r2SCAN run on monoclinic RhAc₂CaO₆ (#14) finished: formation energy from the elements = -2.81 eV/atom
r2SCAN+U run on monoclinic PuPb₃Cs₄Br₁₂ (#12) finished: formation energy from the elements = -1.61 eV/atom
r2SCAN+U run on tetragonal VTiCrO₆ (#102) finished: formation energy from the elements = -2.63 eV/atom
r2SCAN run on orthorhombic Au₅Pd₆Ta (#65) finished: formation energy from the elements = -0.26 eV/atom
r2SCAN run on Mg6AuSn2 (Immm) finished: formation energy from the elements = -0.29 eV/atom
r2SCAN+rVV10 run on monoclinic SnCe₂Cs₂Se₆ (#12) finished: formation energy from the elements = -1.54 eV/atom
r2SCAN run on fluorite-type TmH₂ finished: formation energy from the elements = -0.81 eV/atom; vs expt.: formation enthalpy -224 kJ/mol
r2SCAN run on trigonal In₂Rb₂As₂O₇ (#164) finished: formation energy from the elements = -1.63 eV/atom